First-principles data

Formula	Case	Theory	Remark	Result
zinc-blende GeSi	calcium on the germanium site (Ca(Ge))	HSE	not converged with the cell's size; a charge may not be stable	(0/-) level relative to the valence band maximum 0.35 eV; (0/-) level's depth below the conduction band minimum 0.74 eV; (-/2-) level relative to the valence band maximum 0.57 eV; (-/2-) level's depth below the conduction band minimum 0.52 eV
pseudomorphic Zn on 1L-WS2	1 monolayer	r2SCAN+rVV10	-	work function (WF) 3.94 eV; shortest distance between the first layer and substrate S atoms 2.76 angstrom; Bader atomic charge averaged over the first layer 0.08 e; abs(m_s) per atom in the topmost layer, Hirshfeld partitioning 0.00 μB
cleavage of the Ga–P bond by HF in water for the Ga(OH)2(H2O)-PH2 cluster model of GaP	1 further explicit water, etchant at 1 mol/L, a path on which the metal first binds the new group	B3LYP-D4/C-PCM	this method missed its lab check; the metal has fewer neighbors than in many solids, so may react far more easily than its film; the metal may hold too few waters; ωB97M-V's barriers on metals are below measured ones	free-energy increase ΔG at 25 °C between the two states identified by ωB97M-V as setting the barrier 60.4 kJ/mol
Mg-substituted Pbca ZrO2 (antipolar orthorhombic), Mg/(all cations) = 3.12%, compensating O vacancy site fraction = 1.56%	stress-free, one quasi-random Zr31MgO63 cell	r2SCAN+rVV10	not checked against measurements	smallest pseudocubic lattice constant 5.031 angstrom; length of the middle pseudocubic axis 5.095 angstrom; largest of the three pseudocubic cell lengths 5.251 angstrom
shorted Hf0.5Zr0.5O2-based FeCAP (Pca21 phase, (001) orientation) with Ni(001) electrodes	8 cation planes thick, ordered alloy, fcc Ni strained to fit the film, abrupt single-domain model, polarization counted from cubic fluorite, planes counted from the interface that the polarization points away from	r2SCAN+rVV10	not checked against measurements	local density of states at the Fermi energy in cation plane 1 0.037 per eV per cation; local density of states at the Fermi energy in cation plane 2 0.0021 per eV per cation; local density of states at the Fermi energy in cation plane 3 0.00013 per eV per cation; local density of states at the Fermi energy in cation plane 4 1.3e-05 per eV per cation; local density of states at the Fermi energy in cation plane 5 2.8e-05 per eV per cation; local density of states at the Fermi energy in cation plane 6 0.00037 per eV per cation
amorphous indium gallium zinc oxide with an atomic ratio of In:Ga:Zn = 3:1:1	Zn atom (neighbours O at 1.93, 1.96, 2.00 and 2.09 Å; nearest metal In at 2.90 Å; 2.22 Å from the defect) at an O vacancy (charge +2; the missing O was bonded to 2 In and 2 Zn; nearest metals Zn at 2.2 Å, Zn at 2.7 Å, In at 2.9 Å, Ga at 3.1 Å and Ga at 3.1 Å)	r²SCAN	not checked against measurements; a learned potential made the glass; without the cell's charged background, about 0.2 eV higher per unit of positive charge; with the core hole its sign may differ	initial-state Zn 1s core-level shift (CLS) from the mean Zn binding energy in the defect-free film 0.50 eV; initial-state ΔBE(Zn 1s) vs. the same atom without the defect 0.91 eV
OH-terminated amorphous Al2O3 (7.2 OH nm⁻²)	reaction [C6H6N]* + Ru(tmm)(CO)3 → [C6H6N]Ru(tmm)(CO)2* + CO (Ru(tmm)(CO)3 = tricarbonyl(trimethylenemethane)ruthenium) at a full inhibitor layer of aniline (bound by aniline + OH* → C6H6N* + H2O; 4.5 per nm²), 1.11 nm² cell, gas at 10 Pa	transition-state theory on optB88-vdW//r2SCAN+rVV10	not checked against measurements; from a constrained structure, not a true saddle; one patch of a glass that a learned potential made; the final products' energy is unknown; the slab has a lower form; with estimated vibrations	log₁₀ of the net reaction rate per surface site (s⁻¹) at 150 °C, side reactions ignored -78.6; log₁₀ of the net reaction rate per surface site (s⁻¹) at 250 °C, side reactions ignored -63.9; log₁₀ of the net reaction rate per surface site (s⁻¹) at 350 °C, side reactions ignored -53.9
freestanding ZrO2 membrane with (001) faces and 6 cation layers, derived from the centrosymmetric Pbcn polymorph	indexed on a 5.0 × 5.6 × 5.2 Å cell, with 1 H2O taken up on each face per 28 Å² cell	r2SCAN+rVV10	this method missed its lab check; the Pbcn crystal isn't quite a minimum; it may have no barrier to the lower form; rough, as the bare film leaves this phase; only metastable	ΔE per adsorbed H2O with respect to the clean film (negative when adsorption is favored) -1.466 eV